Calculated properties

r2SCAN+SOC run on Ir6Zn3Al2Ga (No. 65) finished: density of states within about 0.4 eV of the Fermi energy = 0.291 states/eV per atom, energy relative to the composition-weighted average of Ir2ZnAl and Ir2ZnGa in their P4/mmm forms = 0.726 meV/atom
DFT (r2SCAN) run on La2Ag2SiSn (P3m1), neutral Si vacancy, 24-atom cell (remark: doubtful: the cells may differ in a second way, such as a distortion that only some of them made, so their differences needn't come from the stated change) finished: density of states within about 0.4 eV of the Fermi energy = 0.443 states/eV per atom
DFT (r2SCAN) run on ScHf2Pt2 (P4/mbm), neutral Hf-on-Sc antisite, 30-atom cell finished: density of states within about 0.4 eV of the Fermi energy = 0.858 states/eV per atom
hybrid DFT (HSE06) run on Ta5Mo3 (No. 25) finished: density of states within about 0.4 eV of the Fermi energy = 0.730 states/eV per atom
r2SCAN+D3(BJ) run on Zr7P4 (No. 2), As-for-P substitution (site 4 of 4), 1 of 16 replaced finished: density of states within about 0.4 eV of the Fermi energy = 0.609 states/eV per atom
DFT (r2SCAN) run on Sr2Ir3CuGa4 (No. 115) finished: density of states within about 0.4 eV of the Fermi energy = 0.433 states/eV per atom
DFT-PBEsol run on Y3Pd8Cu (No. 8), neutral C in an interstitial position, simulation box of 36 atoms finished: density of states within about 0.4 eV of the Fermi energy = 0.479 states/eV per atom
DFT (r2SCAN) run on Cu6Zn5Ge (P2/m) finished: density of states within about 0.4 eV of the Fermi energy = 0.226 states/eV per atom
DFT (r2SCAN) run on YRh2Sn (No. 123), neutral Y-on-Sn antisite defect, simulation box of 32 atoms finished: density of states within about 0.4 eV of the Fermi energy = 0.471 states/eV per atom
DFT-PBEsol run on Hf3ZrP4 (No. 156), neutral vacant P site (site 2 of 4), simulation box of 32 atoms finished: density of states within about 0.4 eV of the Fermi energy = 0.334 states/eV per atom
BEEF-vdW run on Ba2CuAuO4 (No. 123) finished: density of states within about 0.4 eV of the Fermi energy = 0.725 states/eV per atom, largest on-site spin moment = 0.000 μ_B
HSE12 run on Y10In3Sn3 (No. 189) finished: density of states within about 0.4 eV of the Fermi energy = 0.429 states/eV per atom
hybrid DFT (HSE06) run on TiTaMoAl (No. 99), Nb-for-Ta substitution, 1 of 8 replaced finished: density of states within about 0.4 eV of the Fermi energy = 0.381 states/eV per atom
DFT (r2SCAN) run on TaW3Se6Te2 (No. 187) finished: density of states within about 0.4 eV of the Fermi energy = 0.212 states/eV per atom
hybrid DFT (HSE06) run on CaCoGa4 (No. 63), Ge-for-Ga substitution (4-fold site), doped with 6.25% germanium finished: density of states within about 0.4 eV of the Fermi energy = 0.346 states/eV per atom
SCAN+rVV10 run on famatinite Cu3SbS4 finished: density of states within about 0.4 eV of the Fermi energy = 0.259 states/eV per atom
hybrid DFT (HSE06) run on Au6Ag2Zn3 (No. 12), Pt-for-Ag substitution, 1 of 6 replaced (remark: doubtful) finished: density of states within about 0.4 eV of the Fermi energy = 0.226 states/eV per atom
DFT (r2SCAN) run on Nb4AgAu11 (Fmm2), close pair finished: density of states within about 0.4 eV of the Fermi energy = 0.519 states/eV per atom, binding energy Eb of the defect pair (negative for attraction) = 0.042 eV
rMS-RPBEl run on V5B2C (No. 140), Ti-for-vanadium substitution (8-fold site), doped with 10% titanium finished: density of states within about 0.4 eV of the Fermi energy = 0.532 states/eV per atom
r2SCAN+D3(BJ) run on Pt3Al (No. 127), Ta-for-Pt substitution (site 3 of 3), 1 of 24 replaced finished: density of states within about 0.4 eV of the Fermi energy = 0.395 states/eV per atom
DFT-PBEsol run on Zr6CoGa2 (No. 189), Ta-for-Zr substitution (14-fold site), doped with 5.56% tantalum finished: density of states within about 0.4 eV of the Fermi energy = 1.014 states/eV per atom
optB88-vdW+U run on hexagonal vanadium diboride finished: density of states within about 0.4 eV of the Fermi energy = 0.396 states/eV per atom
vdW-DF-cx run on Ir4AgCu (No. 38) finished: density of states within about 0.4 eV of the Fermi energy = 1.205 states/eV per atom
hybrid DFT (HSE06) run on Sc3PTe (P21/m), Se substituting for Te, 1 in 6 finished: density of states within about 0.4 eV of the Fermi energy = 0.542 states/eV per atom
r2SCAN+D3(BJ)-ATM run on Mg3Y3CuGe2 (No. 189) finished: density of states within about 0.4 eV of the Fermi energy = 0.317 states/eV per atom
r2SCAN-L run on WPO5 (C2/c), S substituting for O (site 1 of 3), 1 in 20 finished: density of states within about 0.4 eV of the Fermi energy = 0.335 states/eV per atom
hybrid DFT (HSE06) run on Hf5Ge3 (No. 193), Sb-for-Ge substitution, 1 of 12 replaced finished: density of states within about 0.4 eV of the Fermi energy = 0.390 states/eV per atom
DFT (r2SCAN) run on Zr2TiIr2RhIn3 (Amm2) (remark: doubtful: the average over energy may be far from the value at the Fermi level itself, and can even change the other way) finished: density of states within about 0.4 eV of the Fermi energy = 0.429 states/eV per atom
MVS run on La2Ag3CuAl4 (No. 115), Ga-for-Al substitution (site 2 of 3), doped with 25% gallium finished: density of states within about 0.4 eV of the Fermi energy = 0.562 states/eV per atom
DFT (r2SCAN) run on HfAuIn (No. 63) finished: density of states within about 0.4 eV of the Fermi energy = 0.349 states/eV per atom
DFT-PBEsol run on V3Fe (Pm-3n), Mn substituting for Fe, 1 in 8 finished: density of states within about 0.4 eV of the Fermi energy = 0.862 states/eV per atom
HSE12s run on Ba3In4Ge2 (No. 12), neutral In self-interstitial, simulation box of 27 atoms finished: density of states within about 0.4 eV of the Fermi energy = 0.359 states/eV per atom